DFT results

1. rhombohedral NO2H3F4 (space group R3): the Bethe-Salpeter equation for an X-ray absorption spectrum (on r2SCAN's bands) N K-edge XANES first-peak cross section (BSE) 15.553 Mb